Formula & Space group & System & Method & Remark & Result \\
\hline
TiMoN2 & C2/m & +1.6% biaxial strain in the (100) plane & DFT-PBEsol & - & density of states within about 0.4 eV of the Fermi level 0.354 states/eV per atom; energy relative to the unstrained cell 10.48 meV/atom; mean in-plane stress, positive in tension 10.85 GPa \\
WSiC$_{2}$ & Pm, monoclinic & - & DFT (LDA) & - & density of states within about 0.4 eV of the Fermi level 0.343 states/eV per atom \\
ZrTi$_{7}$N$_{4}$ & Amm2, orthorhombic & - & DFT-PBEsol & - & density of states within about 0.4 eV of the Fermi level 0.537 states/eV per atom \\
RuIr$_{2}$NbO$_{8}$ & Cmm2, orthorhombic & - & revPBE & - & density of states within about 0.4 eV of the Fermi level 0.433 states/eV per atom; spin polarisation near the Fermi level -2.50 %; largest spin moment on one atom 0.348 μB \\
LuPtBi & P4/nmm, tetragonal & - & DFT (r2SCAN) & doubtful & density of states within about 0.4 eV of the Fermi level 0.333 states/eV per atom \\
CsRbOs$_{4}$O$_{12}$ & I-4m2, tetragonal & - & DFT-PBE & - & density of states within about 0.4 eV of the Fermi level 0.549 states/eV per atom \\
Ta$_{5}$Ge$_{3}$ & I4/mcm, tetragonal & +1.5% (001) biaxial strain & DFT-PBEsol & - & density of states within about 0.4 eV of the Fermi level 0.402 states/eV per atom; energy relative to the unstrained cell 8.497 meV/atom; mean in-plane stress, positive in tension 5.452 GPa \\
SrRuO3 & Pnma & -3% uniaxial strain along [001], other dimensions held & DFT-PBE & - & density of states within about 0.4 eV of the Fermi level 0.809 states/eV per atom \\
CdSn3Te4 & Pm-3m & - & DFT-PBE & doubtful & density of states within about 0.4 eV of the Fermi level 0.151 states/eV per atom \\
Sn$_{3}$C$_{2}$Ge & P6$_{3}$mc, hexagonal & +1.5% (11-20) biaxial strain & RPBE & - & density of states within about 0.4 eV of the Fermi level 0.206 states/eV per atom \\
CoNi$_{2}$Al$_{3}$ & P4/mmm, tetragonal & +2% (001) biaxial strain & WC & - & density of states within about 0.4 eV of the Fermi level 0.485 states/eV per atom; spin polarisation near the Fermi level 5.32 %; largest spin moment on one atom 0.416 μB \\
Mg$_{2}$Pt & P6$_{2}$22, hexagonal & +1% (10-10) biaxial strain & WC & - & density of states within about 0.4 eV of the Fermi level 0.341 states/eV per atom \\